At the DFT (r2SCAN) level, Eu2(CO3)2(C2O4)·2H2O (Amm2) shows a NN H–O separation of 0.97 angstrom, a NN C–O separation of 1.25 angstrom and a NN Eu–O separation of 2.43 angstrom.
According to r2SCAN+SOC, Ni2CoGe (I4/mmm) has a Co orbital moment for magnetization along the c axis of 0.071 μ_B and a Co orbital moment for magnetization along the a axis of 0.064 μ_B.
According to DFT (r2SCAN), Ba3Cu4Al2 (C2/m) has a (ρλ)_max (worst transport axis) of 56.8 ×10⁻¹⁶ Ω m².
According to r2SCAN+SOC, K5NbO4Cl2 (Amm2) has a valence-band spin-splitting energy of 0.00 meV and a conduction-electron spin splitting of 0.00 meV.
According to r2SCAN+rVV10, CmPoBr (P4/nmm) has a Cm-site μ_spin magnitude (incl. SO coupling) of 6.70 μ_B and a net spin magnetic moment including spin–orbit interaction of 6.85 μB per formula unit.
At the DFT (r2SCAN) level, Mn2NiSi (I-4m2) shows an optical absorption per unit volume of a small spherical particle in water between 400 and 700 nm of 12 μm²/μm³ and an optical absorption per unit volume of a small spherical particle in water between 700 and 1350 nm of 3.9 μm²/μm³.
According to DFT (r2SCAN), LaNi4B4 (P42/n) has a mean atomic volume of 10.9 Å³/atom.
According to DFT (r2SCAN), ZrCo4Ni (F-43m) has a local magnetic moment on Zr of -0.38 μ_B, a local magnetic moment on Co of 1.77 μ_B and a local magnetic moment on Ni of 0.63 μ_B.
According to DFT (r2SCAN), ScZrP2 (P4/mmm) has an incompressibility of 123 GPa.
At the r2SCAN+rVV10 level, C13H8Cl4N2 (P-1) shows an energy above hull (E_hull) of 287 meV/atom, a crystal binding energy relative to isolated atoms of 5.01 eV atom⁻¹ and a ρ_calc of 1.63 g/cm3.
According to DFT (r2SCAN), Ca2Pt6SnB (R-3m) has an electronic density of states N(EF) with SO coupling of 0.23 per eV per atom.
At the hybrid DFT (HSE06) level, C6H16Br4CuN2 (P-1) shows a magnitude of the largest Cu magnetic moment within atomic spheres of 0.59 μ_B.
According to DFT (r2SCAN), Ag5(BF4)2F4 (P-1) has a C44 of 12.1 GPa, a C55 of 10.2 GPa, a C66 of 11.5 GPa, a C14 of 2.1 GPa, a C15 of 1.5 GPa and a C16 of 7.0 GPa.
At the DFT (r2SCAN) level, LaMgPt2Ga (I-4m2) shows a λ at the reflectance dip of 480 nm and a reflectance at the dip minimum of 34 %.
According to DFT (r2SCAN), Zr2AlC (R-3m) has a shear elastic modulus of 85.9 GPa, an elastic modulus of 210 GPa, a Poisson's ratio σ of 0.22, a ρ_calc of 5.31 g/cm3, a hydrostatic bulk modulus of 126 GPa and a universal elastic anisotropy index of 0.90. In the lab, Zr2AlC (P63/mmc) shows a density of 5.3 g/cm³ (theoretical density from lattice parameters).
At the r2SCAN+rVV10 level, Tl2CuNpCl8 (P2/m) shows a computed lowest direct bandgap of 0.57 eV and a computed E_gap with SO coupling of 0.49 eV.